Computed values

a cubic TaW3(331) slab (Fm-3m, no. 225) was studied in r²SCAN, where its work function equals 4.41 eV.